According to HSE, In5N2P2Sb (I-4m2) (remark: doubtful) has an electronic density of states near the Fermi level (within about 0.2 eV) of 0.172 states/eV per atom. According to GGA-PBEsol, ZrCo4P2(001) surface (P42/mnm) (3.5 Å film) has an electronic density of states near the Fermi level (within about 0.2 eV) of 1.144 states/eV per atom, a near-E_F spin polarization of -36.43 % and a maximum local spin moment of 0.953 μ_B. At the HSE level, W3SiO8 (C222) shows a computed electronic band gap of 0.00 eV. According to r²SCAN+SOC, a neutral Pd vacancy (site 5 of 5) in La3ScPd12 (P4/mmm) (32-atom cell, from the pure elements) (remark: doubtful: it includes the strain energy of another functional's geometry) has an E_form of 1.48 eV. At the HISS level, BaRh2Zn2(100) surface (I4/mmm) (11.2 Å film) shows a computed electronic band gap of 0.00 eV. According to vdW-DF-C09, substitutional Pt on the Si site (Pt_Si) in SiC2N4 (Pn-3m) (1 in 8) has a total magnetic moment per cell of 4 μ_B and a maximum local spin moment of 1.628 μ_B. At the GGA-PBEsol level, NbMnRuIr (F-43m) shows a B_0 of 246 GPa. At the r²SCAN level, a neutral In-on-P antisite (site 4 of 4) in In7P4As2Sb (Cm) (42-atom cell, from the pure elements) shows an E_form of 2.24 eV. At the r²SCAN+D3(BJ) level, an atomically thin sheet of MoVS3Se (Pm) (2 layers) (remark: doubtful) shows a workfunction of 5.76 eV. According to GGA-PBEsol, In2S3(100) surface (Imm2) (11.8 Å film) has an ionisation energy of 6.33 eV. At the OFR2 level, Pb substituting for Ga (next to 3 N) in GaAlNAs (Cm) (1 in 9) shows an electronic density of states near the Fermi level (within about 0.4 eV) of 0.125 states/eV per atom. At the r²SCAN+rVV10 level, an atomically thin sheet of SnZnS2 (P63mc) (1 layer) (remark: doubtful) shows a CBM depth below vacuum of 3.22 eV. According to r²SCAN, neutral interstitial F (F_i) in NaSr3Be3B3O9F4 (R3m) (46-atom cell) has a total magnetic moment per cell of 1 μ_B and a maximum local spin moment of 0.267 μ_B. At the r²SCAN level, Fe5Ir(010) surface (Cmmm) (4.3 Å film) shows a workfunction of 3.50 eV. At the vdW-DF3-opt1 level, SrRh2B2(010) surface (Fddd) (9.3 Å film) shows an electronic density of states near the Fermi level (within about 0.2 eV) of 0.460 states/eV per atom. According to MS-PBEl, Ti3Ir3SiGe2 (P-62m) has an electronic density of states near the Fermi level (within about 0.4 eV) of 0.652 states/eV per atom.